Calculated properties

Formula  Functional  Remark  Result
cubic InP(110)/cubic CdTe(110) heterointerface  r2SCAN+rVV10 with HSE06 band edges  -  ΔEv (InP relative to CdTe) 0.11 eV; ΔEc (InP relative to CdTe) 0.20 eV
SnSe(010) (Cmcm)/tetragonal ThCl4(001) heterointerface  r2SCAN+rVV10 with HSE06 band edges  -  ΔEv (SnSe relative to ThCl4) 3.35 eV; ΔEc (SnSe relative to ThCl4) -1.24 eV
Pnma Ca2GeO4(010) on I41/amd TiO2(112)  r2SCAN+rVV10 with HSE06 band edges  -  ΔEv (Ca2GeO4 relative to TiO2) 0.33 eV; ΔEc (Ca2GeO4 relative to TiO2) 2.19 eV
cubic CuBr(110)/tetragonal Ga2AsP(100) [zincblende (110)] heterointerface  r2SCAN+rVV10 with HSE06 band edges  not checked against measurements  ΔEv (CuBr relative to Ga2AsP) -0.49 eV; ΔEc (CuBr relative to Ga2AsP) -0.07 eV